1. α-cristobalite SiO2(101) surface with 4.9 single silanol groups per nm², band of the bend of CH bonded to two C and Ru (the 2nd highest in wavenumber of 6 such; one mode per cell) at the reacting site before the step O-Ru(C5H5)(CO)2* + H2O → O-Ru(OH)(CO)2* + CpH (earlier: RuCpEt(CO)2 binds at O-H and loses Et as C2H6), 1.6 nm² per periodic cell: rev-vdW-DF2 (remark: not checked against measurements) infrared intensity per cell for polarization perpendicular to the surface 0.0 km/mol